Calculated properties

DFT-LDA gives Al5GaTe6 (space group Cm) a formation energy from the elements of -0.4 eV/atom.
RPA@r²SCAN gives MoW2H3 (space group Cmcm) a formation energy from the elements of 0.2 eV/atom.